DFT results

r2SCAN predicts that V$_{Mg}^{0}$ (site 6 of 6) in Mg$_{2}$SSe (space group #8) (36-atom supercell) has an average displacement of first-nearest-neighbor atoms away from the defect site of -0.251 Å and a maximum host-atom displacement Δr$_{max}$ of 1.200 Å.
r2SCAN predicts that BaSr$_{3}$Ca$_{2}$Mo$_{2}$O$_{12}$ (space group #115) has a formation enthalpy of -2.93 eV atom⁻¹.